DFT results

Ag$_4$Au$_5$ in I4/mmm, #139 / optB88-vdW / density of states within about 0.4 eV of the Fermi level 0.283 states/eV per atom
CaPt2AlSi in P4/nmm, neutral C interstitial, 30-atom cell / hybrid DFT (HSE06) / density of states within about 0.4 eV of the Fermi level 0.317 states/eV per atom